First-principles data

compound & symmetry & system & functional & remark & surface energy per unit area [J m⁻²] \\
\hline
CuInAl4S8 & #216 & (100) surface & DFT-r2SCAN & - & 0.37 \\
KGa3Ge & #107 & (100) surface & r2SCAN+rVV10 & - & 0.68 \\
Ti3ON & #44 & (105) surface & DFT (LDA) & - & 2.09 \\
eta-carbide-type Ti3Zn3O & - & (100) surface & DFT-PBEsol & - & 2.07 \\
NdDy3 & #194 & (10-10) surface & r2SCAN+rVV10 & - & 1.11 \\
Hg2I3Br & #8 & (11-2) surface & r2SCAN+rVV10 & - & 0.16 \\
In2Sn5Bi2 & #12 & (100) surface & r2SCAN+rVV10 & perhaps lowered by a distortion & 0.28 \\
ScMgNi & P-62m & (11-21) surface, no spin & DFT-r2SCAN & - & 1.19 \\
Ta18CdGe11 & #5 & (001) surface & DFT-r2SCAN & - & 1.75 \\
Ti11ReB24 & #166 & (10-11) surface & DFT-r2SCAN & - & 2.91 \\
Ag2MgGeO4 & #7 & (010) surface & DFT-r2SCAN & - & 0.78 \\
Cu2AlBO4 & #82 & (101) surface & DFT-r2SCAN & - & 0.74 \\
K2GeSe4 & #14 & (210) surface & r2SCAN+rVV10 & - & 0.28 \\
Er3CuAl3Ge2 & P-62m & (11-21) surface & DFT-PBEsol & - & 1.35 \\
W2Mo3Si3 & #72 & (110) surface & DFT-r2SCAN & - & 2.43 \\
Ni5Rh4 & #139 & (301) surface & DFT-r2SCAN & - & 2.01 \\